Formula & System & Method & Remark & Vibrational frequency in the harmonic approximation [cm^-1] \\
\hline
hydroxylated α-Al2O3(0001) slab bearing 15.3 bridging OH per square nanometer of surface & gain peak (mostly the symmetric C-H stretch of CH3 bonded to Si) in the infrared difference spectrum (after less before, reacting groups only, field normal to the surface, 20 cm-1 line width) of the step O-H* + SiMe3(NMe2) → O-SiMe3* + HNMe2, cell covering 1.4 square nanometres & r²SCAN+rVV10 & such values missed their lab check in r2SCAN+rVV10; the product may have lower forms & 3007 \\